| Crystal | System | Method | Remark | ¹⁷O C_Q [MHz] |
|---|---|---|---|---|
| a-InGaZnO4 (cooling rate 270 K/ps) | O atom (bonded to 1 In and 3 Zn; 2.65 Å from the defect) at interstitial H (charge +1; as a hydroxyl; nearest metals Zn at 2.4 Å, Zn at 2.5 Å, Ga at 2.6 Å, In at 2.8 Å and Zn at 2.8 Å) | HSE06 on r2SCAN geometries | such values missed their lab check; a learned potential made the glass; includes a lasting rearrangement of the glass | -3.86 |